We ran PET-OMAD-S (machine-learned potential) on a neutral Zr vacancy (site 1 of 2) in Zr3NbC4 in R-3m (32-atom cell, from the pure elements) and found that its defect formation energy is 8.50 eV.
When an O_i^0 center in ordered Mg0.5Zn0.5O in P3m1, No. 156 (relative to the pure elements, supercell of 36 atoms) is calculated with MACE-MPA-0 (machine-learned potential), the defect formation energy is 1.26 eV.
We ran PET-MAD-S 1.6 (machine-learned potential) on an Al_i^0 center in AlNbTiC in P-3m1, No. 164 (relative to the pure elements, supercell of 32 atoms) and found that its defect formation energy is 1.52 eV.
When a Sc_In^0 center in ordered Sc0.5In0.5N in R-3m, No. 166 (relative to the pure elements, supercell of 28 atoms) is calculated with DFT-PBEsol, the defect formation energy is -4.39 eV.
We ran AM05 on a neutral Nb vacancy in TaNbP4 in Cm (36-atom cell, from the pure elements) (remark: doubtful: it includes the strain energy of another functional's geometry) and found that its defect formation energy is 6.14 eV.
We ran PBE+D3(BJ) on a Ga_P^0 center in ordered GaP0.5Sb0.5 in P3m1, No. 156 (relative to the pure elements, supercell of 36 atoms) (remark: doubtful: it includes the strain energy of another functional's geometry) and found that its defect formation energy is 1.16 eV.
When a Sb_In^0 center (site 1 of 6) in In3As2Sb in Pm, No. 6 (relative to the pure elements, supercell of 24 atoms) is calculated with DFT (LDA) (remark: doubtful: it includes the strain energy of another functional's geometry), the defect formation energy is 1.21 eV.
When a W_Mo^0 center in MoW2Si6 in C222, No. 21 (relative to the pure elements, supercell of 36 atoms) is calculated with DFT-PBEsol, the defect formation energy is 0.61 eV.
When a neutral Ge vacancy (site 1 of 2) in SnGe3O8 in Cmmm (24-atom cell, from the pure elements) is calculated with DFT-PBE (remark: doubtful: it includes the strain energy of another functional's geometry), the defect formation energy is 10.93 eV.
When a Te_Tl^0 center in BiTlSeTe in R3m, No. 160 (relative to the pure elements, supercell of 28 atoms) is calculated with DFT-PBEsol, the defect formation energy is 1.57 eV.
We ran PBE+D3(BJ) on a Li_i^0 center in ordered GaTe0.5Se0.5 in P-6m2, No. 187 (relative to the pure elements, supercell of 32 atoms) (remark: doubtful) and found that its defect formation energy is -0.71 eV.
We ran DFT-PBE on a Li_i^0 center in YSeH in P-6m2, No. 187 (relative to the pure elements, supercell of 24 atoms) and found that its defect formation energy is 0.90 eV.